Computed values

r²SCAN+rVV10 predicts that ZnTe (space group P4/nmm) has an energy of formation of -0.39 eV per atom. In the lab, ZnTe (F-43m) shows a formation enthalpy of -119.3 kJ/mol (298 K).